{"compound": "SrRh₂Sn₂", "space_group": "P4/nmm", "system": "neutral Rh vacancy (V_Rh) (5-fold site), 30-atom cell, μi = μi(pure element)", "method": "HSE06", "remark": "doubtful: it includes the strain energy of another functional's geometry", "E_form [eV]": 1.48}